First-principles data

At the r2SCAN+D3(BJ)-ATM level, Cs2IrClBr5 [I4mm] (remark: doubtful: it includes the strain energy of another functional's geometry) shows an E_form of -1.4 eV/atom.
At the SevenNet-l3i5 (machine-learned potential) level, Ca5Mg [#123] (remark: doubtful: it relaxed to a cell whose proportions differ from the given one's by over 8%) shows an E_form of 0.0 eV/atom.
At the PBEsol+D3(BJ) level, Bi2SbAs5Te6 [#6] (remark: doubtful: it includes the strain energy of another functional's geometry) shows an E_form of 0.0 eV/atom.
At the PBEsol+D3(BJ) level, SrSn2Ge2 [P-3m1] (remark: doubtful: it includes the strain energy of another functional's geometry) shows an E_form of -0.3 eV/atom.
At the HSE06 hybrid DFT level, Ti3Pt5 [#123] (remark: doubtful: it includes the strain energy of another functional's geometry) shows an E_form of -1.1 eV/atom.
At the PET-OMat-S (machine-learned potential) level, V5Si [#65] shows an E_form of -0.3 eV/atom.
At the PET-OMAD-S (machine-learned potential) level, Ag4Hg2SiGeSe4Te4 [#5] shows an E_form of -0.1 eV/atom.
According to PET-MAD-S 1.6 (machine-learned potential), NbV2W9 [#71] has an E_form of -0.1 eV/atom.
At the r2SCAN+rVV10 level, monazite-type LaVO4 shows an E_form of -3.3 eV/atom.
At the DFT (PBEsol) level, Ag3Au3Cu [#44] shows an E_form of 0.0 eV/atom.
At the HSE06 hybrid DFT level, K4BeP2 [#166] shows an E_form of -0.4 eV/atom.
At the rev-vdW-DF2 level, Hf3TiS2Se6 [C2] shows an E_form of -1.4 eV/atom.
According to r2SCAN+D3(BJ), Ga3Bi2SbSe6Te3 [#157] has an E_form of -0.3 eV/atom.
According to HSE06 hybrid DFT, V5MnRu4 [#123] (remark: doubtful: it includes the strain energy of another functional's geometry) has an E_form of -0.2 eV/atom.
According to DFT-LDA, Ca4Ir2PdPtN4 [Fmmm] (remark: doubtful: it includes the strain energy of another functional's geometry) has an E_form of -1.0 eV/atom.
According to r2SCAN meta-GGA, Ti6BP2 [#189] has an E_form of -1.0 eV/atom.
At the r2SCAN meta-GGA level, RbTl3Ta2S2Br10 [#25] shows an E_form of -1.3 eV/atom.
At the DFT (PBEsol) level, Li3TiCo8Si4 [#221] shows an E_form of -0.6 eV/atom.
According to SevenNet-0 (machine-learned potential), Sr2PtZn [#11] has an E_form of -0.6 eV/atom.
At the DFT-LDA level, ordered BaS0.2Se0.8 [#71] (remark: doubtful: it includes the strain energy of another functional's geometry) shows an E_form of -2.1 eV/atom.
At the MS-PBEl level, Zr3AlN [#63] shows an E_form of -1.0 eV/atom.
At the HSE06 hybrid DFT level, Hf3ZnO [#63] shows an E_form of -1.1 eV/atom.
At the r2SCAN meta-GGA level, YNi4GaAl2 [#166] shows an E_form of -0.5 eV/atom.
According to DFT-LDA, TiNb5Ge3 [R3] (remark: doubtful: it includes the strain energy of another functional's geometry) has an E_form of -0.1 eV/atom.